1. C15 YRh$_2$, after r2SCAN structural relaxation: HSE06 hybrid DFT mean Fermi velocity 5.71 ×10⁵ m/s
2. rhombohedral Sr$_2$N in R$\bar{3}$m, after r2SCAN structural relaxation: r2SCAN with spin–orbit coupling (remark: without dispersion, so weakly bound layers or chains may lie too far apart) mean Fermi velocity 5.20 ×10⁵ m/s
3. hexagonal BaSi$_2$ in P6/mmm, after r2SCAN structural relaxation: HSE06 hybrid DFT (remark: the lattice has imaginary phonons at 295 K in one or more functionals) mean Fermi velocity 7.79 ×10⁵ m/s
4. Zr$_2$SnC MAX phase in P6$_3$/mmc, after r2SCAN structural relaxation: LAK mean Fermi velocity 7.50 ×10⁵ m/s
5. Pt2CuIn in P4/mmm, r2SCAN structure: HSE06 hybrid DFT mean Fermi velocity 10.4 ×10⁵ m/s
6. monoclinic Sc$_2$RuSi$_2$ in C2/m, r²SCAN geometry, b < c < a setting: HSE06 hybrid DFT mean Fermi velocity 2.78 ×10⁵ m/s
7. orthorhombic YNiSi$_3$ in Cmmm, r2SCAN cell and atomic positions, with b > c > a: r2SCAN with spin–orbit coupling mean Fermi velocity 7.21 ×10⁵ m/s
8. tetragonal TlCu$_6$S$_4$ in I4/mmm, after r2SCAN structural relaxation: HSE06 hybrid DFT mean Fermi velocity 3.51 ×10⁵ m/s
9. orthorhombic Y$_2$Pt in Pnma, r²SCAN geometry, b < a < c setting: LAK mean Fermi velocity 2.70 ×10⁵ m/s
10. hexagonal Ru$_7$B$_3$ in P6$_3$mc, after r2SCAN structural relaxation: r2SCAN with spin–orbit coupling mean Fermi velocity 2.05 ×10⁵ m/s
11. full-Heusler Ni$_2$HfSn in Fm$\bar{3}$m, after r2SCAN structural relaxation: HSE06 hybrid DFT mean Fermi velocity 6.16 ×10⁵ m/s
12. tetragonal Nb$_3$Be$_2$ in P4/mbm, after r2SCAN structural relaxation: r2SCAN with spin–orbit coupling mean Fermi velocity 3.78 ×10⁵ m/s
13. tetragonal Pd$_5$TlP in P4/mmm, after r2SCAN structural relaxation: LAK mean Fermi velocity 7.00 ×10⁵ m/s
14. cubic Mg$_3$Pt$_2$Al in Fd$\bar{3}$m, after r2SCAN structural relaxation: HSE06 hybrid DFT mean Fermi velocity 7.35 ×10⁵ m/s
15. cubic La$_4$As$_3$ in I$\bar{4}$3d, after r2SCAN structural relaxation: r2SCAN meta-GGA (remark: without dispersion, so weakly bound layers or chains may lie too far apart) mean Fermi velocity 2.25 ×10⁵ m/s
16. rhombohedral LiSnS$_2$ in R$\bar{3}$m, after r2SCAN structural relaxation: r2SCAN with spin–orbit coupling (remark: the lattice has imaginary phonons at 295 K in one or more functionals) mean Fermi velocity 5.19 ×10⁵ m/s